L12 PtNi₃ (space group Pm3̄m), Sc dopant on a Pt site, 1 out of 8 / MACE-MPA-0 (machine-learned potential) / substitution energy -0.95 eV
Mg₂ScZn (space group P4mm), neutral Zn on the Mg site (12-fold site), 32-atom host supercell / HSE06 / N(E) within ~0.4 eV of EF 0.480 states/eV per atom
Pt₄LiCu₁₁ (space group Amm2), closely spaced dopants / HSE06 / N(E) within ~0.4 eV of EF 0.252 states/eV per atom
PuRuB4 (space group Cmmm), W substituting for Pu, 1 in 4 / PBEsol (remark: not the ground state) / N(E) within ~0.4 eV of EF 0.747 states/eV per atom / degree of spin polarisation around EF 57.96 % / net spin magnetic moment per cell 12.8 Bohr magnetons / maximum spin magnetic moment on a single atom 4.034 Bohr magnetons
KGeCl₃ (space group P1̄), neutral Ge interstitial, 30-atom host supercell / HSE06 / calculated largest gap near EF 2.647 eV / calculated occupied-unoccupied gap 2.647 eV
VW (space group Fd3̄m), (111) slab, 14.1-Å-thick slab / AM05 / work function φ 3.29 eV
LaIrZn (space group P6̄2m) / PET-OMat-S (machine-learned potential) / single-crystal elastic constant C44 41.70 GPa / polycrystalline Poisson's ratio ν (Hill average) 0.347 / isotropic aggregate VP 3.595 km/s / polycrystalline shear wave velocity 1.738 km/s / Debye temperature from elastic constants 210.1 K
SrRhSn (space group P4/nmm), (100) slab, 6.7-Å-thick slab / HSE06 (remark: doubtful: it includes the strain energy of another functional's geometry) / E_surf 0.71 J m-2
SrMgAlSi₃ (space group P3m1) / vdW-DF2 / N(E) within ~0.4 eV of EF 0.372 states/eV per atom / alloy formation enthalpy from the P6/mmm parent compounds SrMgSi₄ and SrMgAl₄ -45.72 meV/atom
TaW₃Se₆Te₂ (space group P3m1), As dopant on a Se site (site 6 of 6), 1 out of 18 / HSE06+D3(BJ) / N(E) within ~0.4 eV of EF 0.269 states/eV per atom
rhombohedral NdOF (space group R3̄m) / SOGGA / maximum spin magnetic moment on a single atom 2.833 Bohr magnetons
Ta₃WMo₂ (space group Cmmm) / PET-OMAD-S (machine-learned potential) / average volume per atom 16.4 Å³/atom
Co₅Ag₂Cu (space group P3m1) / AM05 (remark: doubtful: it includes the strain energy of another functional's geometry) / E_form 0.26 eV atom⁻¹
Cu₂In (space group Cmcm), neutral Cu vacancy, supercell of 36 atoms, under copper-rich conditions / MACE-MPA-0 (machine-learned potential) / formation energy E_f 0.36 eV
GaO (space group Immm), (010) surface, 6.0 Å film / HISS / ionisation energy 6.18 eV
CsCaInBr6 (space group P312), (11-20) surface, 7.2 Å film / PBEsol / calculated direct gap Eg,dir 2.499 eV
hexagonal LaBr3 (space group P63/m), (0001) surface, 15.6 Å film / HSE06 / electron affinity (EA) 2.67 eV
TaNbMoCr (space group F4̄3m) / HSE06 / calculated bandgap 0.00 eV
YPdGe₂ (space group C2/m), Ni dopant on a Pd site, 1 out of 8 / PBEsol (remark: doubtful: the cells may differ in a second way, such as a distortion that only some of them made, so their differences needn't come from the stated change) / N(E) within ~0.4 eV of EF 0.334 states/eV per atom
Pd₂Se₃ (space group Pbcn), (010) slab, 13.0-Å-thick slab / r2SCAN / average nearest-neighbor distance 2.486 Å / film thickness (nucleus to nucleus) 12.43 Å / minimum distance between any two atoms 2.418 Å
Ba₆PdAu₂Ag (space group R3), neutral Pd interstitial, 30-atom host supercell / r2SCAN+SOC / N(E) within ~0.4 eV of EF 0.654 states/eV per atom
Nb₃TeCl₇ (space group P3̄m1) / r2SCAN+D3(BJ) / directionally averaged hole effective mass (harmonic mean) 2.348 m₀
ZrRuCoGa (space group F4̄3m), (110) slab, 8.6-Å-thick slab / HSE06 / N(E) within ~0.2 eV of EF 0.320 states/eV per atom
Ag4CuAl3 (space group P2/m), neutral Al vacancy (next to 8 Ag and 4 Al), 32-atom cell / r2SCAN+D3(BJ)+SOC / N(E) within ~0.4 eV of EF 0.264 states/eV per atom
Nb₂CN (space group P6̄m2), (112̄0) slab, 4.5-Å-thick slab / PBEsol / work function φ 4.01 eV
TiSiGe (space group Fdd2) / PET-MAD-S 1.6 (machine-learned potential) / E_form -0.44 eV atom⁻¹
NaAgC₂ (space group P4/mmm), (110) slab, 13.1-Å-thick slab / PBEsol+D3(BJ) / ionisation energy 5.40 eV
stannite Cu₂CdGeTe₄, Bi dopant on a Te site, doped with 5% bismuth / LDA / calculated occupied-unoccupied gap 0.000 eV
Al₃GaN₄ (space group P3m1), neutral N vacancy (site 4 of 4), 32-atom host supercell / LDA (remark: doubtful) / net spin magnetic moment per cell 0.188 Bohr magnetons / maximum spin magnetic moment on a single atom 0.014 Bohr magnetons
Ti₅Ta (space group P6̄2m), (101̄0) slab, 17.4-Å-thick slab / r2SCAN / work function φ 3.20 eV
Ca₃FeN₃ (space group P6₃/m), neutral Ca interstitial, 28-atom host supercell, chemical potentials taken from the elemental phases / r2SCAN / formation energy E_f 0.98 eV
V8W5 (space group R-3m), neutral W vacancy (15-fold site), 52-atom cell, V-rich / PET-OMat-S (machine-learned potential) / formation energy E_f 4.33 eV